| Compound | Case | Method | Remark | ¹⁷O C_Q [MHz] |
|---|---|---|---|---|
| InGaZnO₄ in the amorphous phase | O atom (bonded to 2 In and 1 Ga; 3.09 Å from the defect) at an O vacancy holding one H (charge +1; as H on metal; the missing O was bonded to 2 In and 1 Ga; nearest metals Ga at 1.8 Å, In at 2.2 Å, In at 3.0 Å, Ga at 3.7 Å and Ga at 3.7 Å) | LAK on r2SCAN geometries | such values missed their lab check; a learned potential made the glass | 3.92 |